Calculated properties

Formula & Symmetry & System & Theory & Result \\
\hline
K$_{2}$CoP & Amm2 & - & DFT-PBEsol & ΔE$_{f}$ -0.11 eV per atom \\
Cu$_{3}$MnInSnO$_{6}$ & C2 & start: HSE06 & spin-polarised G₀W₀@HSE06 & energy of the lowest unoccupied d state relative to the CBM (G0W0 on HSE06) 3.40 eV \\
FeInHf$_{2}$O$_{6}$ & Pca2$_{1}$ & - & r²SCAN+U & volume per atom 13.6 Å³/atom \\
Ti5Co8Rh2In5 & R-3m & - & DFT (r2SCAN) & magnetic moment 0.32 μ_B/atom \\
InVTe$_{3}$ & R$\bar{3}$m & - & HSE06+D3 & volume per atom 30.2 Å³/atom \\
HfMoRu & Cmmm & - & DFT (r2SCAN) & crystal density 12.65 g/cm³; energy above the convex hull of competing phases 19 meV/atom; cohesive energy (E$_{coh}$) 6.65 eV per atom; electronic density of states at the Fermi level N(E$_{F}$) 0.32 per eV per atom \\
Mg$_{3}$ScN$_{3}$ & P3$_{1}$ & - & DFT (r2SCAN) & crystal density 2.83 g/cm³; energy above the convex hull of competing phases 224 meV/atom; cohesive energy (E$_{coh}$) 4.42 eV per atom \\
LaBiSnS$_{5}$ & P2$_{1}$/m & - & r²SCAN+rVV10 & ΔE$_{f}$ -1.09 eV per atom \\